First-principles data

Within r2SCAN, cubic ZnIn<sub>2</sub>Se<sub>4</sub> (zinc indium selenide) (space group Fd-3m, cubic) is found to have a crystallographic density D<sub>x</sub> of 5.82 g cm⁻³, an energy relative to competing phases of 43 meV atom⁻¹ and a cohesive energy per atom of 3.05 eV atom⁻¹. In the lab, ZnIn2Se4 (tetragonal, I-4) shows a density of 5.36 g/cm³ (directly measured, not X-ray). CuAu2TaTe4 (space group I222) was studied in HSE06 with spin-orbit coupling, where its E<sub>g</sub>,dir − E<sub>g</sub> (HSE06+SOC) equals 0.04 eV and its HSE06 band gap reduction due to spin-orbit coupling equals 0.05 eV. La24V7BO48 (space group Pm) was studied in r²SCAN+U, where its cell volume per atom equals 16 Å^3/atom. Within r2SCAN, rhombohedral Li<sub>2</sub>MgHf<sub>2</sub>N<sub>4</sub> (space group R-3m, rhombohedral) is found to have a calculated E<sub>gap</sub> of 1.9 eV. trigonal CuIr<sub>2</sub>O<sub>6</sub> (space group P321, trigonal) was studied in r2SCAN, where its crystallographic density D<sub>x</sub> equals 9.95 g cm⁻³, its energy relative to competing phases equals 66 meV atom⁻¹, its cohesive energy per atom equals 4.68 eV atom⁻¹ and its density of states at the Fermi level equals 0.59 per eV per atom. Within HSEsol, tetragonal Li<sub>2</sub>CdGeO<sub>4</sub> (space group I-42m, tetragonal) is found to have a calculated minimum direct energy gap of 4.14 eV, a crystallographic density D<sub>x</sub> of 4.89 g cm⁻³ and an energy relative to competing phases of 13 meV atom⁻¹. tetragonal Ni<sub>8</sub>PdCu (space group P4/m, tetragonal) was studied in r²SCAN+rVV10, where its max. atomic moment equals 0.81 μ_B, its saturation magnetisation μ_0M_s equals 0.64 T, its magnitude of the spin polarization at the Fermi level equals 71 % and its energy of the lowest non-ferromagnetic order relative to the ferromagnetic state equals 54 meV per magnetic atom. Within r²SCAN+rVV10, 4H-tin(IV) sulfide is found to have a crystallographic density D<sub>x</sub> of 4.38 g cm⁻³, an energy relative to competing phases of -86 meV atom⁻¹ and a cohesive energy per atom of 3.73 eV atom⁻¹. As measured, SnS2 (P-3m1) has a density of 4.5 g/cm³ (288 to 298 K) and a cohesive energy of 3.49 eV per atom (heats of formation). rhombohedral ScInSe<sub>2</sub> (space group R-3m, rhombohedral) was studied in HSE06, where its calculated E<sub>gap</sub> equals 0.0 eV. β-gallium(II) selenide was studied in r²SCAN+rVV10, where its crystallographic density D<sub>x</sub> equals 5.03 g cm⁻³, its energy relative to competing phases equals -90 meV atom⁻¹ and its cohesive energy per atom equals 3.53 eV atom⁻¹. Experiment gives GaSe (P63/mmc) a density of 5.03 g/cm³ (hexagonal). Within the study of a defect in HSE06 (with r²SCAN's lattice and size correction), a Ni dopant on a Ti site in monoclinic ZnInAlTiN<sub>4</sub> (space group Pc, monoclinic) is found to have a HSE06 donor ionization energy of 3.13 eV, a HSE06 defect acceptor level above the VBM of 0.96 eV and a deepest defect level from the nearest band edge (HSE06) of 0.96 eV. Within r2SCAN, orthorhombic W<sub>2</sub>AlGeSi<sub>2</sub> (space group Aem2, orthorhombic) is found to have a crystallographic density D<sub>x</sub> of 10.19 g cm⁻³, an energy relative to competing phases of 49 meV atom⁻¹, a cohesive energy per atom of 5.61 eV atom⁻¹ and a density of states at the Fermi level of 0.31 per eV per atom. monoclinic Sc<sub>6</sub>Mg<sub>6</sub>ReAu<sub>11</sub>Sn<sub>12</sub> (space group Pm, monoclinic) was studied in PBEsol, where its crystallographic density D<sub>x</sub> equals 8.75 g cm⁻³ and its density of states at the Fermi level equals 0.44 per eV per atom. Within HSE06, KCuS4 (space group C2/c) is found to have a ΔH<sub>f</sub> of -0.4 eV atom⁻¹. Within PBEsol, orthorhombic Ca<sub>2</sub>NiSi<sub>3</sub> (space group Fddd, orthorhombic) is found to have a shear elastic modulus of 49 GPa and a tensile modulus of 121 GPa. Within r2SCAN, triclinic Mo<sub>2</sub>Pd (space group P-1, triclinic) is found to have a magnetization M of 0.0 Bohr magnetons per atom. triclinic W<sub>7</sub>S<sub>30</sub> (space group P1, triclinic) was studied in HSE06+D3, where its calculated energy gap including spin-orbit interaction equals 2.25 eV. Within r2SCAN, the (20-21) surface of Pd3Ga (space group P63/mmc) is found to have a vacuum work function of 4.7 eV. Al2SnSe4 (space group C2/c) was studied in r²SCAN+rVV10, where its crystallographic density D<sub>x</sub> equals 4.37 g cm⁻³ and its cohesive energy per atom equals 3.94 eV atom⁻¹. Zn5SbO7F (space group Pmn21) was studied in HSE06, where its calculated E<sub>gap</sub> equals 3.2 eV. rock-salt lanthanum monoarsenide was studied in r²SCAN+rVV10, where its ΔH<sub>f</sub> equals -1.8 eV atom⁻¹. Measurements on it find a formation enthalpy of -73 kcal/mol (NaCl structure). Within r2SCAN, hexagonal MnAs (manganese monoarsenide) (space group P6<sub>3</sub>/mmc, hexagonal) is found to have a magnetization M of 2.0 Bohr magnetons per atom. In the lab, MnAs (phase not stated) shows a saturation moment per atom of 1.7 μB (saturation moment at 0 K). Within r2SCAN, K2Li2TlHg2VS8 (space group P222) is found to have a crystallographic density D<sub>x</sub> of 4.09 g cm⁻³, an energy relative to competing phases of 63 meV atom⁻¹ and a cohesive energy per atom of 3.13 eV atom⁻¹. Within BEEF-vdW against the same mixture relaxed again, tetragonal HfSiAs (space group P4/nmm, tetragonal) (compare: mixture) is found to have a reaction energy for formation from competing phases with the BEEF-vdW functional of -24 meV atom⁻¹.